DFT results

Calculations on antisite disorder in W5Si3 [I4/mcm] (long-range order parameter 0.76, where 1 is ordered and 0 random, atoms at rest, averaged over directions) with r2SCAN + Kubo-Greenwood on PBEsol geometries (remark: not checked against measurements; spin-orbit coupling, which is left out, would probably raise it) yield a residual resistivity of 152 μΩ cm.
With r2SCAN + Kubo-Greenwood on PBEsol geometries, we obtain for antisite mixing between the sublattices of orthorhombic dinickel silicide (Ni2Si) [No. 62] (long-range order parameter 0.74, where 1 is ordered and 0 random, atoms at rest, averaged over directions) (remark: not checked against measurements; a cell changed shape, which a film might not allow) a residual resistivity of 81.8 μΩ cm.
With PBEsol + Kubo-Greenwood, we obtain for Al3Ta in amorphous form (melt-quenched, atoms at rest) (remark: the same calculation in r2SCAN missed its lab check on glasses; a learned potential made the glass) a residual resistivity of 166 μΩ cm.
With LDA + Kubo-Greenwood on PBEsol geometries, we obtain for randomly placed Al atoms on Mo sites in Mo3Al [Pm-3n] (6.2 per 100 lattice sites, or 8% of the Mo sites, atoms at rest, averaged over directions) (remark: not checked against measurements) a residual resistivity of 128 μΩ cm and a residual resistivity per defect concentration of 20 μΩ cm per % of sites.
With PBEsol + Kubo-Greenwood, we obtain for random substitution of molybdenum by silicon in tetragonal dimolybdenum nitride (Mo2N) [No. 141] (12.0 per 100 lattice sites, or 18% of the Mo sites, atoms at rest, averaged over directions) (remark: not checked against measurements; the perfect host distorts too; even the perfect host changes shape in PBEsol, so it may not keep this structure; a cell changed shape, which a film might not allow) a residual resistivity of 139 μΩ cm and a residual resistivity per defect concentration of 12 μΩ cm per % of sites.
Calculations on randomly placed interstitial H atoms in Mo [Im-3m] (3.0 per 100 lattice sites, atoms at rest, averaged over directions) with r2SCAN + Kubo-Greenwood on PBEsol geometries (remark: not checked against measurements) yield a residual resistivity of 2.7 μΩ cm and a residual resistivity per defect concentration of 0.90 μΩ cm per % of sites.
With PBEsol + Kubo-Greenwood, we obtain for randomly located silicon vacancy defects (V_Si) in orthorhombic titanium disilicide (TiSi2) [No. 63] (12.1 per 100 lattice sites, or 18% of the Si sites, atoms at rest, averaged over directions) (remark: not checked against measurements) a residual resistivity of 167 μΩ cm and a residual resistivity per defect concentration of 14 μΩ cm per % of sites.
With LDA + Kubo-Greenwood on PBEsol geometries, we obtain for antisite disorder in RuSi [Pm-3m] (long-range order parameter 0.51, where 1 is ordered and 0 random, atoms at rest, averaged over directions) (remark: not checked against measurements; the true value may be far higher, owing to localization; the lattice partly rebuilt itself on relaxing; a cell changed shape, which a film might not allow) a residual resistivity of 311 μΩ cm.
Calculations on randomly located carbon vacancy defects (V_C) in cubic titanium carbide (TiC) [No. 225] (5.8 per 100 lattice sites, or 12% of the C sites, atoms at rest, averaged over directions) with LDA + Kubo-Greenwood on PBEsol geometries (remark: not checked against measurements) yield a residual resistivity of 200 μΩ cm and a residual resistivity per defect concentration of 35 μΩ cm per % of sites.
Calculations on amorphous Mo5Si3 (melt-quenched, atoms at rest) with LDA + Kubo-Greenwood on PBEsol geometries (remark: the same calculation in r2SCAN missed its lab check on glasses; a learned potential made the glass) yield a residual resistivity of 160 μΩ cm.
Calculations on randomly placed interstitial N atoms in Ti [P63/mmc] (3.1 per 100 lattice sites, atoms at rest, averaged over directions) with r2SCAN + Kubo-Greenwood on PBEsol geometries (remark: not checked against measurements; the extrapolation to zero broadening is over 20% unsure) yield a residual resistivity of 33.1 μΩ cm and a residual resistivity per defect concentration of 11 μΩ cm per % of sites.
Calculations on random substitution of silicon by niobium in hexagonal niobium disilicide (NbSi2) [No. 180] (12.2 per 100 lattice sites, or 18% of the Si sites, atoms at rest, averaged over directions) with LDA + Kubo-Greenwood on PBEsol geometries (remark: not checked against measurements) yield a residual resistivity of 192 μΩ cm and a residual resistivity per defect concentration of 16 μΩ cm per % of sites.
With r2SCAN + Kubo-Greenwood on PBEsol geometries, we obtain for random substitution of copper by phosphorus in cubic copper (Cu) [No. 225] (5.8 per 100 lattice sites, atoms at rest, averaged over directions) (remark: not checked against measurements) a residual resistivity of 33.7 μΩ cm and a residual resistivity per defect concentration of 5.8 μΩ cm per % of sites.
Calculations on random substitution of aluminum by molybdenum in cubic ruthenium aluminide (RuAl) [No. 221] (11.8 per 100 lattice sites, or 24% of the Al sites, atoms at rest, averaged over directions) with LDA + Kubo-Greenwood on PBEsol geometries (remark: not checked against measurements) yield a residual resistivity of 134 μΩ cm and a residual resistivity per defect concentration of 11 μΩ cm per % of sites.
With PBEsol + Kubo-Greenwood, we obtain for antisite disorder in RhSi [Pnma] (long-range order parameter 0.76, where 1 is ordered and 0 random, atoms at rest, averaged over directions) (remark: not checked against measurements; the host has few or slow carriers, so it may be off severalfold; the lattice partly rebuilt itself on relaxing; a cell changed shape, which a film might not allow) a residual resistivity of 273 μΩ cm.